{"formula": "Cs1 P2 Rb1 Sn2", "sg": "Pmc21, #26", "xc": "DFT-r2SCAN", "G [GPa]": 12, "E [GPa]": 30}